DFT-PBEsol run on B4P2AsSb [R3m], (11-20) surface, 6.7 Å film finished: CBM depth below vacuum = 4.89 eV
DFT-PBEsol run on tetragonal LiNaSeO4 [I-4], (100) face, 13.2 Å film finished: CBM depth below vacuum = 3.78 eV
DFT-HSE06 run on LiLaAg2P2 [P-3m1], (10-10) surface, 3.7 Å film finished: CBM depth below vacuum = 3.64 eV
rVV10 run on trigonal YHBrI [P-3m1], sheet, 1 layer (remark: doubtful) finished: CBM depth below vacuum = 2.85 eV
TPSS run on HgTeSe2 [C2/m], sheet, 3 layers finished: CBM depth below vacuum = 4.24 eV
DFT-r2SCAN run on rhombohedral ordered Cd0.4Zn0.6Se [R3m], (11-20) face, 6.1 Å film finished: CBM depth below vacuum = 3.78 eV
DFT-HSE06 run on InBi3Sb2Te9, neutral missing Te atom (site 2 of 9) in a sheet, 30-atom cell (remark: doubtful) finished: CBM depth below vacuum = 4.47 eV
DFT-PBEsol run on tetragonal Ga2GeSe [I-42d], (110) face, 8.1 Å film finished: CBM depth below vacuum = 4.02 eV
DFT-HSE06 run on orthorhombic VBaS3 [C222_1], (110) face, 11.4 Å film finished: CBM depth below vacuum = 2.88 eV
DFT-r2SCAN run on In3BAs2Sb2 [Cm], (010) surface, 4.2 Å film finished: CBM depth below vacuum = 3.78 eV
DFT-r2SCAN run on tetragonal ordered Ga0.2Al0.8As [I-4m2], (100) face, 6.0 Å film finished: CBM depth below vacuum = 4.93 eV
DFT-PBEsol run on orthorhombic Pb5SSe2Te2 [Immm], (100) face, 8.8 Å film finished: CBM depth below vacuum = 3.92 eV